Nb [Im-3m, #229], free-standing (111) slab, 0.48 nm thick,, 5 atomic layers, 300 K, current along [10-1] by r²SCAN (remark: not checked against measurements) → ballistic conductance divided by width (Gb/W) 3.95 G₀/nm, ballistic conductance per unit cross-sectional area 0.639 ×10¹⁵ S/m², ballistic G/A as a fraction of the bulk value 0.346, relative conductivity σ/σ_bulk (constant-τ approximation, same τ for both) 0.202